{"compound": "MgNiAu6", "space_group": "P4/mmm, No. 123", "system": "Al_Mg, 1 out of 4", "method": "r²SCAN+SOC", "remark": "doubtful: it includes the strain energy of another functional's geometry", "substitutional energy [eV]": 0.8}
{"compound": "alpha-tungstic oxide", "space_group": "P4/ncc, No. 130", "system": "Al_W, 1 out of 8", "method": "DFT (PBEsol)", "remark": "doubtful: the cell isn't fully relaxed", "substitutional energy [eV]": 4.7}
{"compound": "zinc silicate", "space_group": "I-42d, No. 122", "system": "Rh_Si, 1 out of 6", "method": "DFT (r2SCAN)", "substitutional energy [eV]": 9.4}
{"compound": "Ca3Sc3ZnS8", "space_group": "R-3m, No. 166", "system": "Te_S (6-fold site), 1 out of 16", "method": "r²SCAN+SOC", "remark": "doubtful: it includes the strain energy of another functional's geometry", "substitutional energy [eV]": 2.4}
{"compound": "Rb2AcLaS4", "space_group": "P2/m", "system": "Cl substituting for S (next to 2 Ac, 1 La and 3 Rb), 1 in 16", "method": "DFT (PBEsol)", "substitutional energy [eV]": 0.3}
{"compound": "La2Fe2Al2C", "space_group": "C2/m, No. 12", "system": "Lu_La, 1 out of 8", "method": "AM05", "remark": "doubtful: it includes the strain energy of another functional's geometry", "substitutional energy [eV]": -0.1}
{"compound": "ordered TaAs0.4P0.6", "space_group": "P-6m2, No. 187", "system": "Sb_P (site 2 of 2), 1 out of 9", "method": "r²SCAN+SOC", "remark": "doubtful: it includes the strain energy of another functional's geometry", "substitutional energy [eV]": 2.9}
{"compound": "atokite (Pd3Sn)", "system": "Mn_Pd, 1 out of 24", "method": "r²SCAN+rVV10", "remark": "doubtful", "substitutional energy [eV]": 0.0}